Within r2SCAN, cubic Y3ScO6 (space group Ia-3) is found to have a rms displacement along one axis at 0 K (Y) of 0.034 Å, a rms displacement along one axis at 0 K (Sc) of 0.041 Å and a rms displacement along one axis at 0 K (O) of 0.054 Å. Sr2CaTeO6 (space group P21/c) was studied in r2SCAN, where its rms displacement along one axis at 0 K (Sr) equals 0.041 Å, its rms displacement along one axis at 0 K (Ca) equals 0.043 Å, its rms displacement along one axis at 0 K (Te) equals 0.028 Å and its rms displacement along one axis at 0 K (O) equals 0.059 Å. Within r2SCAN+U, groatite (NaCaMn2(HPO4)2(PO4)) is found to have a rms displacement along one axis at 0 K (Na) of 0.074 Å, a rms displacement along one axis at 0 K (Ca) of 0.050 Å, a rms displacement along one axis at 0 K (Mn) of 0.044 Å, a rms displacement along one axis at 0 K (H) of 0.123 Å, a rms displacement along one axis at 0 K (P) of 0.041 Å and a rms displacement along one axis at 0 K (O) of 0.060 Å. hexagonal YAgO2 (space group P63/mmc) was studied in r2SCAN, where its rms displacement along one axis at 0 K (Ag) equals 0.049 Å, its rms displacement along one axis at 0 K (Y) equals 0.037 Å and its rms displacement along one axis at 0 K (O) equals 0.055 Å. trigonal CsCu3O2 (space group P-3m1) was studied in r2SCAN, where its rms displacement along one axis at 0 K (Cs) equals 0.054 Å, its rms displacement along one axis at 0 K (Cu) equals 0.051 Å and its rms displacement along one axis at 0 K (O) equals 0.063 Å. rhombohedral LiSr3OsO6 (space group R-3c) was studied in r2SCAN, where its rms displacement along one axis at 0 K (Li) equals 0.102 Å, its rms displacement along one axis at 0 K (Sr) equals 0.038 Å, its rms displacement along one axis at 0 K (Os) equals 0.026 Å and its rms displacement along one axis at 0 K (O) equals 0.059 Å. Within r2SCAN, trigonal BiGeSbO6 (space group P-31c) is found to have a rms displacement along one axis at 0 K (Bi) of 0.032 Å, a rms displacement along one axis at 0 K (Ge) of 0.034 Å, a rms displacement along one axis at 0 K (Sb) of 0.029 Å and a rms displacement along one axis at 0 K (O) of 0.054 Å. tetragonal BaSrAg2S2F2 (space group P4mm) was studied in r2SCAN, where its rms displacement along one axis at 0 K (Ag) equals 0.052 Å, its rms displacement along one axis at 0 K (Ba) equals 0.038 Å, its rms displacement along one axis at 0 K (Sr) equals 0.043 Å, its rms displacement along one axis at 0 K (S) equals 0.055 Å and its rms displacement along one axis at 0 K (F) equals 0.064 Å. cubic LaCu3Rh4O12 (space group Im-3) was studied in r2SCAN, where its rms displacement along one axis at 0 K (La) equals 0.032 Å, its rms displacement along one axis at 0 K (Cu) equals 0.036 Å, its rms displacement along one axis at 0 K (Rh) equals 0.029 Å and its rms displacement along one axis at 0 K (O) equals 0.056 Å. Within r2SCAN+U, monoclinic LaCrO4 (lanthanum chromate(V)) (space group P21/c) is found to have a rms displacement along one axis at 0 K (La) of 0.035 Å, a rms displacement along one axis at 0 K (Cr) of 0.039 Å and a rms displacement along one axis at 0 K (O) of 0.063 Å. rhombohedral HfSe2 (hafnium(IV) selenide) (space group R-3m) was studied in r2SCAN+rVV10, where its rms displacement along one axis at 0 K (Hf) equals 0.035 Å and its rms displacement along one axis at 0 K (Se) equals 0.041 Å. Within r2SCAN, rhombohedral CaTi(SO4)3 (space group R3c) is found to have a rms displacement along one axis at 0 K (Ca) of 0.050 Å, a rms displacement along one axis at 0 K (Ti) of 0.040 Å, a rms displacement along one axis at 0 K (S) of 0.043 Å and a rms displacement along one axis at 0 K (O) of 0.066 Å. Within r2SCAN, monoclinic YAg(CO3)2 (space group C2/c) is found to have a rms displacement along one axis at 0 K (Ag) of 0.051 Å, a rms displacement along one axis at 0 K (Y) of 0.037 Å, a rms displacement along one axis at 0 K (C) of 0.053 Å and a rms displacement along one axis at 0 K (O) of 0.066 Å. L12 FeNi3 (space group Pm-3m) was studied in r2SCAN, where its rms displacement along one axis at 0 K (Fe) equals 0.039 Å and its rms displacement along one axis at 0 K (Ni) equals 0.038 Å. β-K2SO4-type caesium tetrachlorozincate was studied in r2SCAN+rVV10, where its rms displacement along one axis at 0 K (Cs) equals 0.053 Å, its rms displacement along one axis at 0 K (Zn) equals 0.052 Å and its rms displacement along one axis at 0 K (Cl) equals 0.072 Å. Within r2SCAN+U, triclinic V2Si2O7 (space group P-1) is found to have a rms displacement along one axis at 0 K (V) of 0.038 Å, a rms displacement along one axis at 0 K (Si) of 0.040 Å and a rms displacement along one axis at 0 K (O) of 0.056 Å. monoclinic KCu3S2 (space group C2/m) was studied in r2SCAN, where its rms displacement along one axis at 0 K (K) equals 0.063 Å, its rms displacement along one axis at 0 K (Cu) equals 0.056 Å and its rms displacement along one axis at 0 K (S) equals 0.055 Å. Within r2SCAN, orthorhombic Li2B2S5 (space group Cmcm) is found to have a rms displacement along one axis at 0 K (Li) of 0.103 Å, a rms displacement along one axis at 0 K (B) of 0.066 Å and a rms displacement along one axis at 0 K (S) of 0.060 Å. Within r2SCAN, triclinic K6Pb2O5 (space group P-1) is found to have a rms displacement along one axis at 0 K (K) of 0.063 Å, a rms displacement along one axis at 0 K (Pb) of 0.037 Å and a rms displacement along one axis at 0 K (O) of 0.067 Å. hexagonal K3Mo2O7Br (space group P63/mmc) was studied in r2SCAN, where its rms displacement along one axis at 0 K (K) equals 0.070 Å, its rms displacement along one axis at 0 K (Mo) equals 0.042 Å, its rms displacement along one axis at 0 K (O) equals 0.077 Å and its rms displacement along one axis at 0 K (Br) equals 0.060 Å. orthorhombic Ba2Ge (space group Pnma) was studied in r2SCAN, where its rms displacement along one axis at 0 K (Ba) equals 0.047 Å and its rms displacement along one axis at 0 K (Ge) equals 0.052 Å. Bi4In2S9 (space group P-3c1) was studied in r2SCAN+rVV10, where its rms displacement along one axis at 0 K (Bi) equals 0.038 Å, its rms displacement along one axis at 0 K (In) equals 0.043 Å and its rms displacement along one axis at 0 K (S) equals 0.057 Å.